Computed values

linear response in PBEsol run on PrMo2Si2C in P4/mmm finished: electron-phonon coupling constant λ = 0.63
linear response in r²SCAN run on yttrium scandium oxide (YSc2O4) in Cmcm finished: electron-phonon coupling constant λ = 0.36
linear response in PBEsol run on Hf3CSb in Cmcm finished: electron-phonon coupling constant λ = 0.34
linear response in PBEsol run on zirconium niobium carbide (Zr2Nb2C3) in C2/m finished: electron-phonon coupling constant λ = 0.26
linear response in r²SCAN run on Sc-Zr-Co compound Sc2ZrCo in Pnma finished: electron-phonon coupling constant λ = 0.81
linear response in r²SCAN run on ordered Hf0.75Ti0.25N in R-3m finished: electron-phonon coupling constant λ = 0.86
linear response in r²SCAN run on magnesium palladium antimonide (Mg2Pd5Sb) in Pbam finished: electron-phonon coupling constant λ = 0.28
linear response in r²SCAN run on niobium cobalt germanide (Nb4CoGe) in P4/mcc finished: electron-phonon coupling constant λ = 0.63